Calculated properties

SevenNet-l3i5 (machine-learned potential) predicts that MgCdZnO3 in P1 (P1 configuration, 69% heteroatomic pairs) has a bulk modulus of 110 GPa.
rev-vdW-DF2 gives InGa2N3 in P63/mcm an electron effective mass of 0.13 m_e.